Calculated properties

DFT (r2SCAN) gives Cd2 S3 Se1 Sn2 (space group R-3m, #166) a ΔE_f of -0.54 eV atom⁻¹.
DFT (PBEsol) predicts that Al4 La1 Sc1 (space group Pmma, #51) has a ΔE_f of -0.46 eV atom⁻¹.
DFT (PBEsol) predicts that Cs2MgBr2Cl2 (space group I4/mmm) has a ΔE_f of -1.95 eV atom⁻¹.
DFT (r2SCAN) predicts that H1 Li1 Se1 (space group Cc, #9) has a ΔE_f of -0.75 eV atom⁻¹.
PET-OMAD-S (machine-learned potential) predicts that Ga1 Li2 Se4 Tl1 (space group Ama2, #40) has a ΔE_f of -0.71 eV atom⁻¹.
DFT (PBEsol) predicts that Co2 Sn3 Zr3 (space group P-62m, #189) has a ΔE_f of -0.50 eV atom⁻¹.
MACE-MPA-0 (machine-learned potential) predicts that Ag7 Mo1 (space group I4/mmm, #139) (remark: not the ground state) has a ΔE_f of 0.35 eV atom⁻¹.
rVV10 gives Nb1 S1 Se2 Te3 Zr2 (space group Cm, #8) a ΔE_f of -0.94 eV atom⁻¹.
DFT (r2SCAN) predicts that CsCoS2 (space group R3m) has a ΔE_f of -0.71 eV atom⁻¹.
DFT (r2SCAN) predicts that B3 K1 S5 (space group P1, #1) has a ΔE_f of -0.76 eV atom⁻¹.
TM gives Co5Al6 (space group Immm) (remark: doubtful: it includes the strain energy of another functional's geometry) a ΔE_f of -0.52 eV atom⁻¹.
DFT-LDA gives Al1 Au2 Zr1 (space group Fm-3m, #225) a ΔE_f of -0.61 eV atom⁻¹.
hybrid DFT (HSE06) gives Bi1 Hf1 N4 Zr2 (space group P2/m, #10) a ΔE_f of -0.90 eV atom⁻¹.
PET-OMat-S (machine-learned potential) gives Ni3 Pd1 S4 (space group P-43m, #215) a ΔE_f of -0.18 eV atom⁻¹.
optB88-vdW predicts that Al1 Se2 Ta2 (space group R-3m, #166) (remark: doubtful: it includes the strain energy of another functional's geometry) has a ΔE_f of -0.35 eV atom⁻¹.
PET-OMAD-S (machine-learned potential) predicts that In2YAl2N5 (space group I-4m2) has a ΔE_f of -0.80 eV atom⁻¹.
DFT (PBEsol) predicts that Ba1 Cu1 La2 S5 (space group I4/mcm, #140) has a ΔE_f of -1.79 eV atom⁻¹.
DFT (r2SCAN) predicts that Cu6 Ga1 La2 (space group P-3m1, #164) has a ΔE_f of -0.18 eV atom⁻¹.
optPBE-vdW predicts that La2 S2 Te1 (space group R3m, #160) has a ΔE_f of -1.98 eV atom⁻¹.
As measured, C2 Hg1 N2 S2 (C2/m) has a formation enthalpy of 200.8 kJ/mol (298.15 K). rev-vdW-DF2 predicts that C2 Hg1 N2 S2 (space group C2/m, #12) has a ΔE_f of 0.25 eV atom⁻¹.
DFT (r2SCAN) gives InAuSn (space group I4/mmm) a ΔE_f of -0.03 eV atom⁻¹.
r²SCAN+D3(BJ) predicts that CuOI (space group Pna21) has a ΔE_f of -0.41 eV atom⁻¹.
DFT (r2SCAN) gives Al1 As1 In2 Sb2 (space group P3m1, #156) a ΔE_f of -0.29 eV atom⁻¹.
MACE-MPA-0 (machine-learned potential) predicts that Mo1 Nb2 Ni1 (space group P4/mmm, #123) has a ΔE_f of -0.10 eV atom⁻¹.
PET-OMat-S (machine-learned potential) gives La4 Ni2 Pd1 Pt1 (space group Pmm2, #25) a ΔE_f of -0.65 eV atom⁻¹.
N12 gives FePt2Zn (space group P4/mmm) a ΔE_f of -0.38 eV atom⁻¹.
hybrid DFT (HSE06) predicts that Ag1 Al5 (space group Pmma, #51) (remark: doubtful: it includes the strain energy of another functional's geometry) has a ΔE_f of 0.04 eV atom⁻¹.
vdW-DF-C09 gives Ag1 Au1 Sn1 (space group F-43m, #216) (remark: doubtful: it includes the strain energy of another functional's geometry) a ΔE_f of 0.03 eV atom⁻¹.
PBEsol+D3 gives Al3 As8 Ga3 In2 (space group P3m1, #156) (remark: doubtful: it includes the strain energy of another functional's geometry) a ΔE_f of -0.32 eV atom⁻¹.
PET-OMat-S (machine-learned potential) predicts that Al1 Cu2 Ni2 Rh1 (space group Imm2, #44) has a ΔE_f of -0.10 eV atom⁻¹.
Experiment gives SrN6 (Fddd) a formation enthalpy of 7.2 kJ/mol (298 K). vdW-DF3-opt2 predicts that SrN6 (space group P21/m) has a ΔE_f of -0.29 eV atom⁻¹.
DFT (r2SCAN) predicts that K2NaHfOF5 (space group I4mm) has a ΔE_f of -3.43 eV atom⁻¹.